DFT results

Mg2Au4Sn (space group No. 12), neutral Au vacancy (next to 8 Au and 6 Mg), simulation box of 42 atoms by AM05 => density of states within about 0.4 eV of the Fermi level 0.300 states/eV per atom
La6Sn2Te3S (space group No. 2) by r²SCAN => density of states within about 0.4 eV of the Fermi level 0.397 states/eV per atom